compound	system	method	remark	binding energy (positive if bound) relative to a free H atom (charge +2 before and after) [eV]	binding energy (positive if bound) relative to a free H atom (charge +1 before and after) [eV]	binding energy (positive if bound) relative to a free H atom (charge 0 before and after) [eV]	binding energy (positive if bound) relative to a free H atom (Fermi level at the VBM of 4H-SiC) [eV]	binding energy (positive if bound) relative to a free H atom (Fermi level at mid-gap of 4H-SiC) [eV]
C vacancy with added H near the interface of nitrided SiO2 on the polar faces of 4H-SiC	3.8 Å inside 4H-SiC at interface 1 with nitrided SiO2 (Si face, (0001))	r²SCAN	one site in one model; not checked against measurements	1.89	2.61	2.42	2.19	2.61